When a neutral In-on-Sn antisite in In9GaSn2 in P4/mmm (24-atom cell) is calculated with r2SCAN, the average outward relaxation of the first-neighbor shell around the defect is 0.011 Å and the largest host-atom relaxation distance is 0.031 Å.
When the (10-10) face of trigonal AuCu$_{2}$Sn$_{3}$ in P-3m1 (t$_{film}$ = 7.3 Å) is calculated with HSE12s, the computed bandgap is 0.0 eV.
When the (11-20) face of rhombohedral KBiTe$_{2}$ in R-3m (t$_{film}$ = 6.8 Å) is calculated with r2SCAN, the ionization potential (IP) is 4.4 eV.
We ran HISS on the (110) surface of MoIr2Al in P4/mmm (6.0 Å film) (remark: doubtful: it includes the strain energy of another functional's geometry) and found that its E$_{surf}$ is 3.4 J/m2.